Simulation summary

Within optB88-vdW//rev-vdW-DF2, SiOCH(CH2N(CH3)2)(CH3) adsorbed on Ni/Si-terminated NiSi(010) (axes b < a < c) (remark: the same calculation in rev-vdW-DF2 missed its lab check) is found to have a formation energy relative to CH4(g), NH3(g), H2O(g), SiH4(g) and H2(g) of 2.10 eV.

A Cl atom (bonded to Si; one of 4 alike) of intact adsorbed Si2Cl6 on hydroxylated α-Al2O3(0001), with 15.3 bridging OH per nm² (coverage 0.73 per nm²) was studied in PBEsol ΔSCF on r2SCAN+rVV10 geometries (remark: not checked against measurements; partly dissociated, with a bond stretched by over 18%; a bond of the surface opens), where its chemical shift ΔE_b of the chlorine 2p3/2 binding energy relative to chlorine bonded to silicon in Si2Cl6 vapour equals -2.77 eV.

Within optB88-vdW//r2SCAN+rVV10, the reaction O-H* + HfI4 → O-HfI3* + HI at a full inhibitor layer of (dimethylamino)trimethylsilane (bound by SiMe3(NMe2) + H* → SiC3H9* + C2H7N; 2.8 per nm²), less one molecule per cell, on amorphous SiO2 with 4.1×10¹⁴ OH/cm² (1.45 nm² supercell) (remark: not checked against measurements; one patch of a glass that a learned potential made; the slab has a lower form) is found to have a transition-state energy relative to the separated reactants of -0.18 eV, a transition-state energy relative to the adsorbed state of 0.62 eV, an inhibitor-induced shift in transition-state energy (inhibited minus uninhibited surface, each at its best site) of 0.69 eV, an energy of the adsorbed products relative to the separated reactants of -0.57 eV and a ΔE_rxn (separated reactants → separated products) of -0.18 eV.

Within r2SCAN+rVV10, InCl3 adsorbed on Si0.5Ge0.5(100)-(2×1), with one H on each dimer atom (coverage 0.82 per nm², intact) (remark: one random arrangement of the alloy; at best metastable, as a reacted form is lower in r2SCAN+rVV10) is found to have a shortest In-H bond length between adsorbate and surface of 1.97 Å and a largest change in In–Cl bond distance upon adsorption of 0.046 Å.